First-principles data

compound; symmetry; functional; remark; result
Nb5S4; I4/m; r2SCAN meta-GGA; -; "mean Bader charge on niobium atoms 0.97 e; mean Bader charge on sulfur atoms -1.22 e"
In2SnSe4; No. 111; r²SCAN+rVV10; -; "EFG tensor eigenvalue V_zz for In 3.39 ×10²¹ V/m²; EFG asymmetry parameter η at the In site 0.68; magnitude of C_Q(In) 63.2 MHz; frequency of the uppermost In NQR line 10.1 MHz; EFG tensor eigenvalue V_zz for Sn -5.43 ×10²¹ V/m²; EFG asymmetry parameter η at the Sn site 0.00"
CoAl3; No. 136; r2SCAN meta-GGA; -; "Co 3d PDOS at E_F (states/eV/Co atom) 0.38; Al 3p PDOS at E_F (states/eV/Al atom) 0.12"
C9H11N3O2; No. 9; r²SCAN+rVV10; -; "shear elastic modulus 5.5 GPa; Young's modulus of elasticity 14.4 GPa; Poisson ratio 0.30; crystal density 1.43 g cm⁻³; modulus of hydrostatic compression 11.2 GPa; elastic anisotropy index Aᵁ 5.2"
La5O4(SeO3)2Br3; No. 12; r2SCAN meta-GGA; -; "average Bader volume per La atom 19.1 Å3; average Bader volume per Se atom 15.7 Å3; average Bader volume per Br atom 37.6 Å3; average Bader volume per O atom 14.3 Å3"
SrIn2Ga2; No. 139; r2SCAN meta-GGA; -; "volume-normalized absorption cross section of a small nanosphere in water (400–700 nm) 10 μm²/μm³; volume-normalized absorption cross section of a small nanosphere in water (700–1350 nm) 4.6 μm²/μm³"
Sr2Pd5Cu5; No. 47; r2SCAN meta-GGA; -; "width of the hyperbolic frequency range 0.00 eV; mean imaginary part of the interband dielectric function from 800 to 2500 nm 24"
CsRbTl2Cl4; No. 10; r²SCAN+rVV10; -; calculated bandgap 3.63 eV
LiBaYBr6; P-31c; r²SCAN+rVV10; -; volume 33.5 Å3/atom
Cs3CeSc2Te6; No. 12; r²SCAN+rVV10; -; "calculated direct gap E_g^dir 0.75 eV; calculated E_g^SOC 0.70 eV"
InCrSeF2; No. 123; r2SCAN meta-GGA; -; "d_NN(Cr–F) 2.01 angstrom; d_NN(Cr–Se) 2.75 angstrom; d_NN(In–Se) 2.84 angstrom"
Ti3Co2Ag; No. 123; r2SCAN meta-GGA; -; "(ρλ)_max (worst transport axis) 22.7 ×10⁻¹⁶ Ω m²; transport spin polarization P_t 42 %"
SrAu5Sb2; Immm; r2SCAN meta-GGA; -; "plasma energy ħω_p 4.51 eV; rms electron group velocity at E_F 7.36 ×10⁵ m/s; product of electrical resistivity ρ and carrier mean free path λ 18.7 ×10⁻¹⁶ Ω m²; ω_p,min 4.10 eV; maximum plasma energy ħω_p 4.94 eV; resistivity × MFP along the best axis 15.9 ×10⁻¹⁶ Ω m²"
K(NH3)2Br; C2/c; r²SCAN+rVV10; -; "electron effective mass parallel to the layers 0.43 m₀; density of states effective mass for electrons 0.43 m₀; N_c at room temperature 7.1e+18 cm^-3; energy difference between the first and second conduction bands 2.44 eV; m_h* 5.8 m₀; hole eff. mass (in-plane) 8.4 m₀"
C11H14O8; P21; r²SCAN+rVV10; -; ΔH_f -0.50 eV per atom
NaSm3GeS7; No. 173; r2SCAN meta-GGA; 4f levels left out; "pressure coefficient of the band gap dE_g/dP -33.8 meV/GPa; calculated dE_g/d ln V 2.29 eV; calculated hydrostatic deformation potential of the lowest direct gap (dE/d ln V) 1.86 eV; modulus of hydrostatic compression 67.8 GPa"
Ta3AsS3; No. 176; r2SCAN meta-GGA; -; mean imaginary part of the interband dielectric function from 800 to 2500 nm 16
FrZnCrF6; No. 74; r²SCAN+U; -; "Zn 3d orbital occupancy per atom 10; band center ε_3d − E_VBM of occupied Zn states -3.42 eV; Cr 3d orbital occupancy per atom 3.8; band center ε_3d − E_VBM of occupied Cr states -2.08 eV; F 2p orbital occupancy per atom 5.7; band center ε_2p − E_VBM of occupied F states -3.57 eV"
Tb2Mn12P7; No. 174; r2SCAN meta-GGA; 4f moments left out; "volume scaling exponent of the magnetic moment 1.26; modulus of hydrostatic compression 89.0 GPa"
MgGa4Sn; No. 2; r2SCAN meta-GGA; -; "Ga–Ga nearest-neighbor distance 2.57 angstrom; d_NN(Mg–Ga) 2.74 angstrom; d_NN(Ga–Sn) 2.83 angstrom"
Ag2ICl2; No. 71; r²SCAN+rVV10; -; volume 26.1 Å3/atom
NaAlO2; Pna21; r2SCAN meta-GGA; -; "density of states effective mass for electrons 0.44 m₀; N_c at room temperature 7.2e+18 cm^-3; energy difference between the first and second conduction bands 3.28 eV; m_h* 4.6 m₀; hole DOS effective mass 9.2 m₀; 300 K effective density of valence-band states N_V 6.9e+20 cm^-3"
Ca2PdSi; No. 160; r²SCAN+rVV10; metallic, and in good metals electrons carry most of the heat; "bulk-to-shear modulus ratio 2.20; longitudinal sound velocity v_L 3.94 km/s; shear wave velocity 2.10 km/s; Debye sound velocity v_D 2.35 km/s; θ_D 229 K; minimum lattice thermal conductivity 0.49 W m-1 K-1"
GeAs2O4; No. 14; r2SCAN meta-GGA; -; "d_NN(As–O) 1.77 angstrom; d_NN(Ge–O) 1.91 angstrom"
ErTiGe; No. 129; r2SCAN meta-GGA; -; "local magnetic moment on Er excluding 4f moments -0.14 μ_B; local magnetic moment on Ti excluding 4f moments 0.72 μ_B"
Ra2AgCl6; No. 14; r²SCAN+rVV10; -; net magnetization 0.11 μ_B/atom
SrCoF4; Ama2; HSE06 hybrid DFT; -; maximum absolute site-projected moment within Co spheres 2.61 μ_B
Ag2PO4; No. 2; r2SCAN meta-GGA; -; "pressure coefficient of the band gap dE_g/dP 1.8 meV/GPa; calculated dE_g/d ln V -0.09 eV; calculated hydrostatic deformation potential of the lowest direct gap (dE/d ln V) -0.32 eV; volume scaling exponent of the magnetic moment 0.50; modulus of hydrostatic compression 51.5 GPa"
Mg2PdGa2; No. 12; r2SCAN meta-GGA; -; "d_NN(Pd–Ga) 2.47 angstrom; Ga–Ga nearest-neighbor distance 2.51 angstrom; d_NN(Mg–Ga) 2.75 angstrom; d_NN(Mg–Pd) 2.82 angstrom"
Ca3B2N4; No. 71; r2SCAN meta-GGA; -; "d_NN(B–N) 1.33 angstrom; d_NN(Ca–N) 2.47 angstrom; d_NN(Ca–B) 2.53 angstrom"
CsBC2F8; No. 11; r²SCAN shifted to the HSE06 gap; -; "refractive index extrapolated to infinite wavelength 1.41; electronic dielectric constant 1.98; RI at 589 nm 1.41; optical anisotropy Δn in the long-wavelength limit 0.022; optical birefringence at 589 nm 0.023; Abbe value 100"
SrLaAl4; No. 216; r2SCAN meta-GGA; -; volume 22.8 Å3/atom